Computed values

When TiSn6F16 (C2/c) is calculated with r2SCAN+rVV10, the mh* (⊥ ab plane) is 2.2 m0, the a-axis hole mass mh,a is 3.3 m0 and the mh* (∥ b) is 16 m0. When Li6Hf2O7 (C2/c) is calculated with r²SCAN, the mh* (∥ b) is 1.2 m0, the hole eff. mass (6° from [10−1]) is 2.2 m0 and the hole eff. mass (7° from [101]) is 5.9 m0.